Simulation summary

Crystal, Symmetry, Case, Theory, Remark, Substitution energy E_sub [eV]
Au1 C2 Ti4 Zn1, P-6m2, "Sn-for-Zn substitution, substitution level 1/4", PBEsol, -, -1.45
Pd2 Ti1, I4/mmm, "Cu-for-Ti substitution, substitution level 1/9", r2SCAN, -, 1.72
Hf8C4N3, C2/m, "Zr substituting for Hf (next to 4 C and 1 N), 1 in 16", HSE06, doubtful: it includes the strain energy of another functional's geometry, 0.02
Hf3GeO8, I-42m, "Lu substituting for Hf (8-fold site), 1 in 12", r2SCAN, doubtful, 2.62
Sc2Pt5Ge, Pbam, "Lu substituting for Sc, 1 in 8", r2SCAN, -, 0.06
Ca2 Mg1 O3, P-3m1, "P-for-O substitution (next to 3 Ca and 3 Mg), substitution level 1/12", r2SCAN, -, 7.56
O2 Ru1, C2/m, "Cl-for-O substitution (site 1 of 3), substitution level 1/24", BEEF-vdW, doubtful: it includes the strain energy of another functional's geometry, 2.09
Al3 As2 P1, P6_3mc, "Si-for-As substitution (site 1 of 2), substitution level 1/16", LDA, doubtful: it includes the strain energy of another functional's geometry, 2.09